Calculated properties

| formula | functional | remark | adatom–Rh bond length (shortest) at the lowest-barrier diffusion transition state [Å] | saddle-point height over the outermost atom of the clean surface, lowest-energy hopping path [Å] | q_Bader at the saddle point of the easiest hop [e] | Hirshfeld spin moment (absolute value) of the diffusing adatom at the top of the lowest hopping barrier [μB] |
|---|---|---|---|---|---|---|
| C/Rh(100) (single adatom) | r2SCAN+rVV10 | the program warned about an electronic state | 1.79 | 1.19 | -0.31 | 0.00 |